## huntite-type samarium ferroborate(10$\bar{1}$1) slab, terminated by O over O and Fe, from the bulk band edges
r²SCAN+U results
remark: 4f levels left out
electron affinity: 4.79 eV

## Cu1 In1 S1 Se1(110) slab (I2$_1$2$_1$2$_1$, orthorhombic), terminated by S over CuIn, from the bulk band edges
r²SCAN results
electron affinity: 4.88 eV